Simulation summary

* AuLa5Rh2 [Fmmm, orthorhombic], neutral rhodium vacancy (VRh) (site 1 of 2), 32-atom cell: HISS near-Fermi-level density of states (DOS, window half-width ≈ 0.4 eV) 0.920 states/eV per atom
* CuHg2InSe4 [Cm, monoclinic], (010) surface, 10.5 Å film: DFT-r2SCAN specific surface energy 0.24 J/m²
* Au3In4 [C2/m, monoclinic]: r²SCAN+SOC near-Fermi-level density of states (DOS, window half-width ≈ 0.4 eV) 0.347 states/eV per atom
* scheelite-type YVO4 [I41/a], Hf substituting for V, 1 in 4: LDA+U net magnetic moment of the simulation cell (spin only) 0.997 Bohr magnetons, largest local magnetic moment (spin contribution) 0.100 Bohr magnetons
* 1T-PdSe2 [P-3m1, trigonal], platinum substituting for palladium (PtPd), 1 in 9: rVV10 near-Fermi-level density of states (DOS, window half-width ≈ 0.4 eV) 0.420 states/eV per atom
* NbMo4Pt2Cu [P-4m2], neutral Nb-on-Pt antisite, 32-atom cell, from the pure elements: DFT-HSE06 (remark: doubtful: it includes the strain energy of another functional's geometry) formation energy E_f 1.04 eV
* In2AlAs3 [P63mc], (10-10) surface, 7.3 Å film: DFT (LDA) (remark: doubtful: it includes the strain energy of another functional's geometry) specific surface energy 0.62 J/m²
* GeNi2Sr [P63/mmc, hexagonal], palladium substituting for nickel (PdNi), 1 in 16: r²SCAN+rVV10 near-Fermi-level density of states (DOS, window half-width ≈ 0.4 eV) 0.563 states/eV per atom
* SrMgAu5 [I-4m2], Cd substituting for Mg, 1 in 4: PET-MAD-S 1.6 (machine-learned potential) substitutional energy 0.71 eV
* Ni3Pd5Se8 [C2/m, monoclinic]: DFT-PBEsol calculated VBM–CBM gap 0.00 eV
* AgMnZrS4 [Imma]: DFT-PBEsol (remark: not the ground state) net spin moment 0.54 μB per atom
* In3Ga2As2Sb3 [C2], Se substituting for As (next to 4 In), 1 in 6: SCAN+rVV10 calculated energy of the lowest unoccupied state relative to the highest occupied state 0.000 eV